DFT results

## Si (silicon), F interstitial defect paired with a substitutional C dopant, charge 0, spin 1/2, about Cs symmetry, nucleus: Si with 4 Si at 2.33 to 2.36 Å, 3.47 Å from the atom with the most spin, mean of 2 alike
HSE06 hybrid DFT results
remark: this charge is never the stable one; probably depends on the cell's size; the isotropic part lacks core polarization
²⁹Si HFC A$_{xx}$ (principal value of smallest magnitude): -19.5 MHz
median-magnitude eigenvalue of A(²⁹Si): -20.1 MHz
²⁹Si A-tensor eigenvalue of greatest magnitude: -20.8 MHz

## β-Si3N4 in P63/m, Pt on Si's site, charge -3, spin 1/2, about C1 symmetry, nucleus: Si with 4 N at 1.70 to 1.76 Å, 2.84 Å from the atom with the most spin
HSE06 hybrid DFT results
remark: the isotropic part lacks core polarization
²⁹Si HFC A$_{xx}$ (principal value of smallest magnitude): 4.62 MHz
median-magnitude eigenvalue of A(²⁹Si): 6.06 MHz
²⁹Si A-tensor eigenvalue of greatest magnitude: 6.48 MHz

## 4H-silicon carbide, H interstitial defect paired with Si-site As, 4H polytype, charge +1, spin 1/2, on the quasi-cubic site of Si, about Cs symmetry, nucleus: Si with 4 C at 1.87 Å and 1 H at 1.94 Å, 3.26 Å from the atom with the most spin
HSE06 hybrid DFT results
remark: this charge is never the stable one; the isotropic part lacks core polarization
²⁹Si HFC A$_{xx}$ (principal value of smallest magnitude): -40.4 MHz
median-magnitude eigenvalue of A(²⁹Si): -41.1 MHz
²⁹Si A-tensor eigenvalue of greatest magnitude: -49.3 MHz

## α-quartz SiO2 in P3221, C on O's site next to P on Si's site, charge +1, spin 1, about C1 symmetry, nucleus: Si with 3 O at 1.60 to 1.61 Å and 1 C at 1.82 Å, 1.82 Å from the atom with the most spin
HSE06 hybrid DFT results
remark: the isotropic part lacks core polarization
²⁹Si HFC A$_{xx}$ (principal value of smallest magnitude): 27.3 MHz
median-magnitude eigenvalue of A(²⁹Si): 29.4 MHz
²⁹Si A-tensor eigenvalue of greatest magnitude: 32.4 MHz